Within r2SCAN+rVV10, Al₅P₂As₃ (R3m, #160) is found to have a mean electron mass of 0.32 electron masses.

Within PBEsol, Li₂TlPO₄ (I4̄2m, #121) is found to have a mean electron mass of 0.71 electron masses.

YSc₂InN₄ (Pmmm, #47) was studied in TASK, where its mean electron mass equals 0.37 electron masses.

Cs4AgAuPAs (Cm) was studied in MS1 (remark: doubtful), where its mean electron mass equals 0.43 electron masses.

LaAg₅F₈ (I4̄m2, #119) was studied in r2SCAN, where its mean electron mass equals 0.55 electron masses.

Within WC, Na₂AlGaS₄ (I4̄2m, #121) is found to have a mean electron mass of 0.26 electron masses.

Within vdW-DF2, AuH₄WNS₄ (I4̄, #82) is found to have a mean electron mass of 1.83 electron masses.

Within OFR2, CaAg₂TiS₄ (I4̄, #82) is found to have a mean electron mass of 1.05 electron masses.

BeMg₃Se₄ (R3m, #160) was studied in r2SCAN, where its mean electron mass equals 0.22 electron masses.

KLiSnS₂ (C2/m, #12) was studied in optB88-vdW, where its mean electron mass equals 0.31 electron masses.

Cs₆Au₂IBr₃ (C2, #5) was studied in r2SCAN, where its mean electron mass equals 0.66 electron masses.

Within HSE06, TaIrSi (F4̄3m, #216) is found to have a mean electron mass of 0.27 electron masses.

AgHg₂GaTe₄ (I4̄2m, #121) was studied in HSE06, where its mean electron mass equals 0.04 electron masses.

Within mBEEF, Zn₂GeSiSb₄ (I4̄, #82) (remark: doubtful) is found to have a mean electron mass of 0.14 electron masses.

Sc₂NaCuO₄ (R3̄m, #166) ((1,1) superlattice) was studied in r2SCAN, where its mean electron mass equals 0.99 electron masses.

Na2SnGeCl6 (R3) was studied in HSE06, where its mean electron mass equals 1.16 electron masses.

Within PBEsol, MgZnGeO₄ (Imma, #74) is found to have a mean electron mass of 0.27 electron masses.

Within PBEsol, SrNi₂F₆ (P3̄1m, #162) (remark: doubtful) is found to have a mean electron mass of 5.27 electron masses.

BaVPO₆ (P312, #149) was studied in r2SCAN, where its mean electron mass equals 1.57 electron masses.

Within PBEsol+D3(BJ), RbCdP (P6₃/mmc, #194) is found to have a mean electron mass of 0.05 electron masses.

NaLaSnO4 (P4/nmm) was studied in SOGGA11, where its mean electron mass equals 0.47 electron masses.

Within r2SCAN, CaCdOSe (P6₃mc, #186) is found to have a mean electron mass of 0.23 electron masses.

Li₅AlO₄ (P2/m, #10) was studied in MS-PBEl, where its mean electron mass equals 0.57 electron masses.

Sc₂Al₃N₅ (Imm2, #44) was studied in optB88-vdW, where its mean electron mass equals 0.83 electron masses.